Q: What does binary-encounter-Bethe (BEB) theory on G0W0 levels//ωB97X-D3(BJ) give for gaseous InFBr (name: bromofluoroindium) (remark: not checked against measurements)?
A: The total electron-impact ionization cross section at 70 eV is 9.40 Å², the total electron-impact ionization cross section at 100 eV is 9.27 Å², the total electron-impact ionization cross section at 200 eV is 7.68 Å², the total electron-impact ionization cross section at 500 eV is 4.75 Å² and the total electron-impact ionization cross section at 1000 eV is 2.96 Å².

Task: estimate the binary-encounter-Bethe (BEB) theory on G0W0 levels//ωB97X-D3(BJ) result for gaseous SiMe2 (name: dimethylsilicon) (remark: not checked against measurements).
Answer: total electron-impact ionization cross section at 70 eV 10.5 Å², total electron-impact ionization cross section at 100 eV 9.89 Å², total electron-impact ionization cross section at 200 eV 7.45 Å², total electron-impact ionization cross section at 500 eV 4.20 Å² and total electron-impact ionization cross section at 1000 eV 2.50 Å²

Task: estimate the binary-encounter-Bethe (BEB) theory on G0W0 levels//ωB97X-D3(BJ) result for gaseous NbPhCl4 (name: tetrachloro(phenyl)niobium) (remark: not checked against measurements).
Answer: total electron-impact ionization cross section at 70 eV 32.2 Å², total electron-impact ionization cross section at 100 eV 31.0 Å², total electron-impact ionization cross section at 200 eV 24.1 Å², total electron-impact ionization cross section at 500 eV 13.9 Å² and total electron-impact ionization cross section at 1000 eV 8.37 Å²

Task: estimate the binary-encounter-Bethe (BEB) theory on G0W0 levels//ωB97X-D3(BJ) result for gaseous MoBr3 (name: molybdenum tribromide) (remark: not checked against measurements).
Answer: total electron-impact ionization cross section at 70 eV 17.9 Å², total electron-impact ionization cross section at 100 eV 16.8 Å², total electron-impact ionization cross section at 200 eV 12.7 Å², total electron-impact ionization cross section at 500 eV 7.21 Å² and total electron-impact ionization cross section at 1000 eV 4.30 Å²

Task: estimate the binary-encounter-Bethe (BEB) theory on G0W0 levels//ωB97X-D3(BJ) result for gaseous SCl2 (name: sulfur dichloride) (remark: not checked against measurements).
Answer: total electron-impact ionization cross section at 70 eV 10.4 Å², total electron-impact ionization cross section at 100 eV 9.89 Å², total electron-impact ionization cross section at 200 eV 7.54 Å², total electron-impact ionization cross section at 500 eV 4.27 Å² and total electron-impact ionization cross section at 1000 eV 2.54 Å²

Task: estimate the binary-encounter-Bethe (BEB) theory on G0W0 levels//ωB97X-D3(BJ) result for gaseous GaMe2(NEt2) (name: (diethylamido)dimethylgallium) (remark: not checked against measurements).
Answer: total electron-impact ionization cross section at 70 eV 24.3 Å², total electron-impact ionization cross section at 100 eV 23.6 Å², total electron-impact ionization cross section at 200 eV 18.8 Å², total electron-impact ionization cross section at 500 eV 11.2 Å² and total electron-impact ionization cross section at 1000 eV 6.90 Å²

Task: estimate the binary-encounter-Bethe (BEB) theory on G0W0 levels//ωB97X-D3(BJ) result for gaseous Sn(NHMe)4 (name: tetrakis(methylamido)tin) (remark: not checked against measurements).
Answer: total electron-impact ionization cross section at 70 eV 27.4 Å², total electron-impact ionization cross section at 100 eV 26.5 Å², total electron-impact ionization cross section at 200 eV 20.9 Å², total electron-impact ionization cross section at 500 eV 12.1 Å² and total electron-impact ionization cross section at 1000 eV 7.33 Å²

Task: estimate the binary-encounter-Bethe (BEB) theory on G0W0 levels//ωB97X-D3(BJ) result for gaseous ZrCl2Br (name: bromodichlorozirconium) (remark: not checked against measurements).
Answer: total electron-impact ionization cross section at 70 eV 15.6 Å², total electron-impact ionization cross section at 100 eV 14.7 Å², total electron-impact ionization cross section at 200 eV 11.2 Å², total electron-impact ionization cross section at 500 eV 6.39 Å² and total electron-impact ionization cross section at 1000 eV 3.82 Å²

Task: estimate the binary-encounter-Bethe (BEB) theory on G0W0 levels//ωB97X-D3(BJ) result for gaseous CoMe(CO) (name: carbonyl(methyl)cobalt) (remark: not checked against measurements).
Answer: total electron-impact ionization cross section at 70 eV 10.6 Å², total electron-impact ionization cross section at 100 eV 10.7 Å², total electron-impact ionization cross section at 200 eV 9.22 Å², total electron-impact ionization cross section at 500 eV 5.93 Å² and total electron-impact ionization cross section at 1000 eV 3.76 Å²

Task: estimate the binary-encounter-Bethe (BEB) theory on G0W0 levels//ωB97X-D3(BJ) result for gaseous W(O)H2 (name: dihydridooxotungsten) (remark: not checked against measurements).
Answer: total electron-impact ionization cross section at 70 eV 7.74 Å², total electron-impact ionization cross section at 100 eV 7.54 Å², total electron-impact ionization cross section at 200 eV 6.06 Å², total electron-impact ionization cross section at 500 eV 3.61 Å² and total electron-impact ionization cross section at 1000 eV 2.21 Å²

Task: estimate the binary-encounter-Bethe (BEB) theory on G0W0 levels//ωB97X-D3(BJ) result for gaseous Zn(OH)(acac) (name: (acetylacetonato)(hydroxo)zinc) (remark: not checked against measurements).
Answer: total electron-impact ionization cross section at 70 eV 18.9 Å², total electron-impact ionization cross section at 100 eV 19.3 Å², total electron-impact ionization cross section at 200 eV 16.7 Å², total electron-impact ionization cross section at 500 eV 10.6 Å² and total electron-impact ionization cross section at 1000 eV 6.70 Å²

Q: What does binary-encounter-Bethe (BEB) theory on G0W0 levels//ωB97X-D3(BJ) give for gaseous GeCp(OH) (name: (cyclopentadienyl)(hydroxo)germanium) (remark: not checked against measurements)?
A: The total electron-impact ionization cross section at 70 eV is 17.9 Å², the total electron-impact ionization cross section at 100 eV is 17.3 Å², the total electron-impact ionization cross section at 200 eV is 13.5 Å², the total electron-impact ionization cross section at 500 eV is 7.88 Å² and the total electron-impact ionization cross section at 1000 eV is 4.76 Å².

Task: estimate the binary-encounter-Bethe (BEB) theory on G0W0 levels//ωB97X-D3(BJ) result for gaseous LaCp2Br (name: bromobis(cyclopentadienyl)lanthanum) (remark: not checked against measurements).
Answer: total electron-impact ionization cross section at 70 eV 34.3 Å², total electron-impact ionization cross section at 100 eV 32.7 Å², total electron-impact ionization cross section at 200 eV 25.3 Å², total electron-impact ionization cross section at 500 eV 14.5 Å² and total electron-impact ionization cross section at 1000 eV 8.73 Å²

Task: estimate the binary-encounter-Bethe (BEB) theory on G0W0 levels//ωB97X-D3(BJ) result for gaseous FeF2(CO)4 (name: tetracarbonyldifluoroiron) (remark: not checked against measurements; a ground state's spin is unsure).
Answer: total electron-impact ionization cross section at 70 eV 17.1 Å², total electron-impact ionization cross section at 100 eV 18.0 Å², total electron-impact ionization cross section at 200 eV 16.1 Å², total electron-impact ionization cross section at 500 eV 10.5 Å² and total electron-impact ionization cross section at 1000 eV 6.69 Å²

Task: estimate the binary-encounter-Bethe (BEB) theory on G0W0 levels//ωB97X-D3(BJ) result for gaseous BMe3(SMe2) (name: (dimethyl sulfide)trimethylboron) (remark: not checked against measurements).
Answer: total electron-impact ionization cross section at 70 eV 22.8 Å², total electron-impact ionization cross section at 100 eV 21.8 Å², total electron-impact ionization cross section at 200 eV 16.8 Å², total electron-impact ionization cross section at 500 eV 9.64 Å² and total electron-impact ionization cross section at 1000 eV 5.78 Å²

Q: What does binary-encounter-Bethe (BEB) theory on G0W0 levels//ωB97X-D3(BJ) give for gaseous V(NCO)4 (name: tetrakis(isocyanato)vanadium) (remark: not checked against measurements)?
A: The total electron-impact ionization cross section at 70 eV is 21.0 Å², the total electron-impact ionization cross section at 100 eV is 21.5 Å², the total electron-impact ionization cross section at 200 eV is 18.4 Å², the total electron-impact ionization cross section at 500 eV is 11.5 Å² and the total electron-impact ionization cross section at 1000 eV is 7.16 Å².

Q: What does binary-encounter-Bethe (BEB) theory on G0W0 levels//ωB97X-D3(BJ) give for gaseous AlCl2(OPh) (name: dichloro(phenoxo)aluminium) (remark: not checked against measurements)?
A: The total electron-impact ionization cross section at 70 eV is 24.2 Å², the total electron-impact ionization cross section at 100 eV is 23.5 Å², the total electron-impact ionization cross section at 200 eV is 18.5 Å², the total electron-impact ionization cross section at 500 eV is 10.8 Å² and the total electron-impact ionization cross section at 1000 eV is 6.50 Å².

Q: What does binary-encounter-Bethe (BEB) theory on G0W0 levels//ωB97X-D3(BJ) give for gaseous GaCl(NMe2)2 (name: chlorobis(dimethylamido)gallium) (remark: not checked against measurements)?
A: The total electron-impact ionization cross section at 70 eV is 23.2 Å², the total electron-impact ionization cross section at 100 eV is 22.6 Å², the total electron-impact ionization cross section at 200 eV is 18.2 Å², the total electron-impact ionization cross section at 500 eV is 10.9 Å² and the total electron-impact ionization cross section at 1000 eV is 6.70 Å².

Q: What does binary-encounter-Bethe (BEB) theory on G0W0 levels//ωB97X-D3(BJ) give for gaseous ZnHPh (name: hydrido(phenyl)zinc) (remark: not checked against measurements)?
A: The total electron-impact ionization cross section at 70 eV is 17.4 Å², the total electron-impact ionization cross section at 100 eV is 17.0 Å², the total electron-impact ionization cross section at 200 eV is 13.8 Å², the total electron-impact ionization cross section at 500 eV is 8.47 Å² and the total electron-impact ionization cross section at 1000 eV is 5.28 Å².

Task: estimate the binary-encounter-Bethe (BEB) theory on G0W0 levels//ωB97X-D3(BJ) result for gaseous AlCl(NH2)2 (name: diamidochloroaluminium) (remark: not checked against measurements).
Answer: total electron-impact ionization cross section at 70 eV 11.8 Å², total electron-impact ionization cross section at 100 eV 11.3 Å², total electron-impact ionization cross section at 200 eV 8.84 Å², total electron-impact ionization cross section at 500 eV 5.11 Å² and total electron-impact ionization cross section at 1000 eV 3.08 Å²